DFT results

Formula & Symmetry & Functional & Result \\
\hline
FeCaOSe & Cmc2$_{1}$ & r2SCAN & EFG tensor eigenvalue V$_{zz}$ for O 2.65 ×10²¹ V/m²; η$_{Q}$(O) 0.48; magnitude of the O quadrupole coupling constant 1.64 MHz; highest NQR transition frequency for O 0.472 MHz; EFG tensor eigenvalue V$_{zz}$ for Se -3.84 ×10²¹ V/m²; η$_{Q}$(Se) 0.14 \\
ordered Hf$_{2}$Sn$_{0.5}$Ge$_{0.5}$N & P$\bar{6}$m2 & r2SCAN & EFG tensor eigenvalue V$_{zz}$ for Sn -23.1 ×10²¹ V/m²; η$_{Q}$(Sn) 0.00; EFG tensor eigenvalue V$_{zz}$ for Ge -15.3 ×10²¹ V/m²; η$_{Q}$(Ge) 0.00; magnitude of the Ge quadrupole coupling constant 72.5 MHz; highest NQR transition frequency for Ge 12.1 MHz \\
ordered PtGe$_{0.25}$Si$_{0.75}$ & Pm & r2SCAN & EFG tensor eigenvalue V$_{zz}$ for Ge -7.05 ×10²¹ V/m²; η$_{Q}$(Ge) 0.86; magnitude of the Ge quadrupole coupling constant 33.4 MHz; highest NQR transition frequency for Ge 5.22 MHz \\
LaYCo$_{2}$Ga$_{2}$ intermetallic & P$\bar{3}$m1 & r2SCAN & EFG tensor eigenvalue V$_{zz}$ for Co 6.88 ×10²¹ V/m²; η$_{Q}$(Co) 0.02; magnitude of the Co quadrupole coupling constant 69.8 MHz; highest NQR transition frequency for Co 15.0 MHz; EFG tensor eigenvalue V$_{zz}$ for Ga 12.4 ×10²¹ V/m²; η$_{Q}$(Ga) 0.31 \\
Tl$_{3}$Mn$_{2}$SnCl$_{9}$ (thallium manganese tin chloride) & P$\bar{3}$m1 & r2SCAN+U+rVV10 & EFG tensor eigenvalue V$_{zz}$ for Mn 0.34 ×10²¹ V/m²; η$_{Q}$(Mn) 0.00; magnitude of the Mn quadrupole coupling constant 2.74 MHz; highest NQR transition frequency for Mn 0.821 MHz; EFG tensor eigenvalue V$_{zz}$ for Sn -2.62 ×10²¹ V/m²; η$_{Q}$(Sn) 0.00 \\
NaPbGaF$_{6}$ (sodium lead gallium fluoride) & P312 & r2SCAN & EFG tensor eigenvalue V$_{zz}$ for Ga 0.41 ×10²¹ V/m²; η$_{Q}$(Ga) 0.00; magnitude of the Ga quadrupole coupling constant 1.69 MHz; highest NQR transition frequency for Ga 0.843 MHz; EFG tensor eigenvalue V$_{zz}$ for F 9.29 ×10²¹ V/m²; η$_{Q}$(F) 0.32 \\
ThZr$_{2}$Sn intermetallic & Cmcm & r2SCAN & EFG tensor eigenvalue V$_{zz}$ for Th -3.63 ×10²¹ V/m²; η$_{Q}$(Th) 0.06; magnitude of the Th quadrupole coupling constant 273 MHz; highest NQR transition frequency for Th 81.9 MHz \\
AlSr$_{3}$HO$_{4}$ & I4/mcm & r2SCAN & EFG tensor eigenvalue V$_{zz}$ for Al -1.57 ×10²¹ V/m²; η$_{Q}$(Al) 0.00; magnitude of the Al quadrupole coupling constant 5.58 MHz; highest NQR transition frequency for Al 1.67 MHz; EFG tensor eigenvalue V$_{zz}$ for O -2.30 ×10²¹ V/m²; η$_{Q}$(O) 0.31 \\
orthorhombic KMnO4Rb2 & Imm2 & r2SCAN+U & EFG tensor eigenvalue V$_{zz}$ for Rb 7.64 ×10²¹ V/m²; η$_{Q}$(Rb) 0.68; magnitude of the Rb quadrupole coupling constant 24.7 MHz; highest NQR transition frequency for Rb 13.3 MHz; EFG tensor eigenvalue V$_{zz}$ for K -1.82 ×10²¹ V/m²; η$_{Q}$(K) 0.36 \\
Sc$_{4}$HfN$_{5}$ (scandium hafnium nitride) & Immm & r2SCAN & EFG tensor eigenvalue V$_{zz}$ for Hf 4.23 ×10²¹ V/m²; η$_{Q}$(Hf) 0.18; magnitude of the Hf quadrupole coupling constant 345 MHz; highest NQR transition frequency for Hf 73.6 MHz \\
Ba3MgRe2N6 & P-3m1 & r2SCAN & EFG tensor eigenvalue V$_{zz}$ for Mg -0.48 ×10²¹ V/m²; η$_{Q}$(Mg) 0.00; magnitude of the Mg quadrupole coupling constant 2.31 MHz; highest NQR transition frequency for Mg 0.692 MHz; EFG tensor eigenvalue V$_{zz}$ for Re 46.3 ×10²¹ V/m²; η$_{Q}$(Re) 0.00 \\
Na2TlNiO4 & P2/m & r2SCAN+U & EFG tensor eigenvalue V$_{zz}$ for Tl -22.2 ×10²¹ V/m²; η$_{Q}$(Tl) 0.34; EFG tensor eigenvalue V$_{zz}$ for Ni -2.85 ×10²¹ V/m²; η$_{Q}$(Ni) 0.95; magnitude of the Ni quadrupole coupling constant 11.2 MHz; highest NQR transition frequency for Ni 6.37 MHz \\
BiAlO3 & R3m & r2SCAN & EFG tensor eigenvalue V$_{zz}$ for Bi -51.6 ×10²¹ V/m²; η$_{Q}$(Bi) 0.00; magnitude of the Bi quadrupole coupling constant 527 MHz; highest NQR transition frequency for Bi 87.8 MHz; EFG tensor eigenvalue V$_{zz}$ for Al 0.44 ×10²¹ V/m²; η$_{Q}$(Al) 0.00 \\
Cs$_{3}$BF$_{6}$ & Cmc2$_{1}$ & r2SCAN & EFG tensor eigenvalue V$_{zz}$ for B -0.058 ×10²¹ V/m²; η$_{Q}$(B) 0.66; magnitude of the B quadrupole coupling constant 0.056 MHz; highest NQR transition frequency for B 0.030 MHz \\
La$_{2}$ScZn$_{3}$Ga$_{4}$ intermetallic & P$\bar{4}$m2 & r2SCAN & EFG tensor eigenvalue V$_{zz}$ for La -6.93 ×10²¹ V/m²; η$_{Q}$(La) 0.91; magnitude of the La quadrupole coupling constant 34.5 MHz; highest NQR transition frequency for La 6.73 MHz; EFG tensor eigenvalue V$_{zz}$ for Sc -1.80 ×10²¹ V/m²; η$_{Q}$(Sc) 0.00 \\
YMgPd$_{4}$Ga$_{2}$ intermetallic & R$\bar{3}$m & r2SCAN & EFG tensor eigenvalue V$_{zz}$ for Ga 5.73 ×10²¹ V/m²; η$_{Q}$(Ga) 0.00; magnitude of the Ga quadrupole coupling constant 23.7 MHz; highest NQR transition frequency for Ga 11.8 MHz \\
YCo3Zn2 & P6/mmm & r2SCAN & EFG tensor eigenvalue V$_{zz}$ for Y -0.23 ×10²¹ V/m²; η$_{Q}$(Y) 0.00; EFG tensor eigenvalue V$_{zz}$ for Co -1.40 ×10²¹ V/m²; η$_{Q}$(Co) 0.92; magnitude of the Co quadrupole coupling constant 14.2 MHz; highest NQR transition frequency for Co 2.77 MHz \\
Ni5SiB & P4/mmm & r2SCAN & EFG tensor eigenvalue V$_{zz}$ for Si -0.41 ×10²¹ V/m²; η$_{Q}$(Si) 0.00; EFG tensor eigenvalue V$_{zz}$ for B 0.25 ×10²¹ V/m²; η$_{Q}$(B) 0.00; magnitude of the B quadrupole coupling constant 0.249 MHz; highest NQR transition frequency for B 0.124 MHz \\
CaGaN (calcium gallium nitride) & P4/nmm & r2SCAN & EFG tensor eigenvalue V$_{zz}$ for Ca 2.96 ×10²¹ V/m²; η$_{Q}$(Ca) 0.00; magnitude of the Ca quadrupole coupling constant 2.92 MHz; highest NQR transition frequency for Ca 0.625 MHz; EFG tensor eigenvalue V$_{zz}$ for Ga -19.3 ×10²¹ V/m²; η$_{Q}$(Ga) 0.00 \\
ScTiSi$_{2}$ (scandium titanium silicide) & Amm2 & r2SCAN & EFG tensor eigenvalue V$_{zz}$ for Sc 0.45 ×10²¹ V/m²; η$_{Q}$(Sc) 0.39; magnitude of the Sc quadrupole coupling constant 2.41 MHz; highest NQR transition frequency for Sc 0.508 MHz; EFG tensor eigenvalue V$_{zz}$ for Ti 0.79 ×10²¹ V/m²; η$_{Q}$(Ti) 0.70 \\
CrRb$_{2}$I$_{2}$Cl$_{2}$ & Cmce & r2SCAN+U+rVV10 & EFG tensor eigenvalue V$_{zz}$ for Cl 10.5 ×10²¹ V/m²; η$_{Q}$(Cl) 0.24; magnitude of the Cl quadrupole coupling constant 20.8 MHz; highest NQR transition frequency for Cl 10.5 MHz \\
TaVGaC (tantalum vanadium gallium carbide) & P$\bar{3}$m1 & r2SCAN & EFG tensor eigenvalue V$_{zz}$ for Ta 12.4 ×10²¹ V/m²; η$_{Q}$(Ta) 0.00; magnitude of the Ta quadrupole coupling constant 951 MHz; highest NQR transition frequency for Ta 204 MHz; EFG tensor eigenvalue V$_{zz}$ for V 0.43 ×10²¹ V/m²; η$_{Q}$(V) 0.00 \\
La$_{2}$CrC$_{2}$ (lanthanum chromium carbide) & C2/m & r2SCAN & EFG tensor eigenvalue V$_{zz}$ for Cr 11.6 ×10²¹ V/m²; η$_{Q}$(Cr) 0.95; magnitude of the Cr quadrupole coupling constant 42.2 MHz; highest NQR transition frequency for Cr 24.1 MHz \\
CuScSe$_{2}$ (copper scandium selenide) & P2/m & r2SCAN & EFG tensor eigenvalue V$_{zz}$ for Cu 0.55 ×10²¹ V/m²; η$_{Q}$(Cu) 0.32; magnitude of the Cu quadrupole coupling constant 2.91 MHz; highest NQR transition frequency for Cu 1.48 MHz \\